compound & symmetry & case & functional & remark & result \\
\hline
Mg5Pd4Pt & P4/mmm & - & DFT (r2SCAN) & doubtful & mean density of states in a window of roughly ±0.2 eV centred on EF 0.254 states/eV per atom \\
TiCo3Al2 & P4/mmm & - & DFT (PBEsol) & - & mean density of states in a window of roughly ±0.2 eV centred on EF 0.594 states/eV per atom; spin polarization near the Fermi level 16.60 %; Hill shear modulus 88.30 GPa; isotropic Young's modulus in the Voigt–Reuss–Hill (VRH) scheme 229.7 GPa; C11 259.1 GPa; C12 179.0 GPa \\
CoNiP & P4/nmm & - & WC & - & mean density of states in a window of roughly ±0.2 eV centred on EF 0.207 states/eV per atom \\
CoNi5 & P-62m & - & HLE17 & - & mean density of states in a window of roughly ±0.2 eV centred on EF 1.407 states/eV per atom; spin polarization near the Fermi level -84.23 %; maximum site-projected spin moment 1.912 Bohr magnetons \\
Sr2SnTe5 & Cm & - & DFT (r2SCAN) & - & mean density of states in a window of roughly ±0.2 eV centred on EF 0.095 states/eV per atom \\
KCd2Hg2As3 & R-3m & - & DFT (r2SCAN) & - & mean density of states in a window of roughly ±0.2 eV centred on EF 0.040 states/eV per atom \\
Ni3In & P63/mmc & at 12 GPa & hybrid DFT (HSE06) & - & mean density of states in a window of roughly ±0.2 eV centred on EF 0.372 states/eV per atom; spin polarization near the Fermi level -28.18 %; maximum site-projected spin moment 0.621 Bohr magnetons \\
Au5Pt & P-62m & - & r2SCAN+SOC & - & mean density of states in a window of roughly ±0.2 eV centred on EF 0.336 states/eV per atom \\
WGaCl6 & F-43m & - & revTPSS & - & mean density of states in a window of roughly ±0.2 eV centred on EF 0.990 states/eV per atom \\
InMoIr2 & P4/mmm & on the lattice of MgMoIr2 & TM & - & mean density of states in a window of roughly ±0.2 eV centred on EF 0.444 states/eV per atom; Fermi velocity averaged over the Fermi surface 6.452 10⁵ m/s \\
CsCl-type RuSi & Pm-3m & - & TM & - & mean density of states in a window of roughly ±0.2 eV centred on EF 0.123 states/eV per atom; total energy with respect to the P4/nmm structure -200.7 meV per atom \\
MnIn2SnO6 & R3 & +3% biaxial strain parallel to (10-10) & DFT (PBEsol) & - & mean density of states in a window of roughly ±0.2 eV centred on EF 0.186 states/eV per atom; spin polarization near the Fermi level 92.20 %; maximum site-projected spin moment 4.364 Bohr magnetons; ΔE vs. the undeformed cell 13.69 meV per atom; mean in-plane stress σ∥ (positive = tensile) 6.116 GPa \\
ZrRhAs & P4/nmm & - & OFR2 & - & mean density of states in a window of roughly ±0.2 eV centred on EF 0.775 states/eV per atom \\
MoCo7 & P-6m2 & - & vdW-DF-C09 & - & mean density of states in a window of roughly ±0.2 eV centred on EF 1.046 states/eV per atom; spin polarization near the Fermi level -11.35 %; maximum site-projected spin moment 1.443 Bohr magnetons \\
NiAg3 & P6_3/mmc & - & SCAN & - & mean density of states in a window of roughly ±0.2 eV centred on EF 0.489 states/eV per atom \\
Sn & R-3m & - & WC & - & mean density of states in a window of roughly ±0.2 eV centred on EF 0.539 states/eV per atom; Fermi velocity averaged over the Fermi surface 12.76 10⁵ m/s \\
RbHf2Cl6 & P-31m & - & DFT (PBEsol) & - & mean density of states in a window of roughly ±0.2 eV centred on EF 0.847 states/eV per atom \\
ScZr2In3 & Cmmm & -3.6% biaxial strain in the (010) plane & DFT (r2SCAN) & - & mean density of states in a window of roughly ±0.2 eV centred on EF 0.737 states/eV per atom; ΔE vs. the undeformed cell 30.35 meV per atom; mean in-plane stress σ∥ (positive = tensile) -6.352 GPa \\
orthorhombic SrCuO2 & - & -2.4% strain applied along the [001] axis & rMS-RPBEl & - & mean density of states in a window of roughly ±0.2 eV centred on EF 0.170 states/eV per atom \\
Ti2ZrSe5Te & P3m1 & - & hybrid DFT (HSE06) & - & mean density of states in a window of roughly ±0.2 eV centred on EF 0.142 states/eV per atom \\
ZrNbCoSi2 & I-4m2 & - & DFT-LDA & - & mean density of states in a window of roughly ±0.2 eV centred on EF 0.901 states/eV per atom; spin polarization near the Fermi level -3.57 %; maximum site-projected spin moment 0.861 Bohr magnetons \\
CuAuSn & R-3m & - & WC+SOC & - & mean density of states in a window of roughly ±0.2 eV centred on EF 0.350 states/eV per atom \\
Nb3Ru & Cmcm & +2% biaxial strain parallel to (001) & OFR2 & - & mean density of states in a window of roughly ±0.2 eV centred on EF 0.608 states/eV per atom \\
HfTaS2Se2 & P-3m1 & - & rVV10 & - & mean density of states in a window of roughly ±0.2 eV centred on EF 0.432 states/eV per atom; Hill shear modulus 26.45 GPa; isotropic Young's modulus in the Voigt–Reuss–Hill (VRH) scheme 65.28 GPa; C11 130.1 GPa; C12 27.57 GPa; C13 12.25 GPa \\